According to GFN1-xTB (tight binding), Al$_{3}$Ga$_{4}$P$_{7}$ [R3m] has a shear modulus (Hill average) of 36.84 GPa, a Young's modulus (Hill average) of 93.82 GPa, an elastic constant C11 of 125.1 GPa, an elastic constant C12 of 45.45 GPa, an elastic constant C13 of 37.69 GPa and an elastic constant C33 of 128.7 GPa.